Computed values

cubic Xe(100) on top of cubic Sc2O3(100) / r2SCAN+rVV10 / work of separation per unit area: 0.19 J m-2 / shortest interatomic distance across the interface: 3.36 angstrom / interface dipole potential step ΔV: -0.47 eV
cubic YPd3(100) on top of cubic LaSe(100) / r2SCAN+rVV10 / work of separation per unit area: 2.44 J m-2 / shortest interatomic distance across the interface: 2.49 angstrom / Φ(YPd3) − Φ(LaSe): 2.50 eV
orthorhombic CuTe(001) on top of cubic HfO2(111) / r2SCAN+rVV10 (remark: this method failed a lab check: work of separation) / work of separation per unit area: 0.36 J m-2
P42/m PdS(001) on Fm-3m MgO(100) / r2SCAN+rVV10 / work of separation per unit area: 0.76 J m-2 / shortest interatomic distance across the interface: 2.21 angstrom / interface dipole potential step ΔV: 1.24 eV